{"compound": "HfNbCSn", "space_group": "P-6m2", "method": "r2SCAN meta-GGA", "mass per unit volume [g/cc]": 10.13, "mean nearest-neighbor separation [Å]": 2.435, "lattice parameter a [Å]": 3.258, "cell parameter along the c axis [Å]": 14.34, "avg. NN distance at the Hf site (3 neighbors) [Å]": 2.250}